{"compound": "monoclinic ZrO2", "system": "fluorine in an interstitial position adjacent to a nitrogen atom occupying an oxygen lattice site (F(i)–N(O)), charge -1, spin 1/2, on the O site with 3 Zr at a mean 2.09 Å, about C1 symmetry, nucleus: Zr with 7 O at 2.05 to 2.29 Å, 4.4 Å from the atom with the most spin", "method": "DD-PBE0 on HSE06 geometries", "remark": "this charge is never the stable one; the isotropic part lacks core polarization", "⁹¹Zr anisotropic hyperfine coupling constant b (A∥ = a + 2b) [MHz]": -1.26}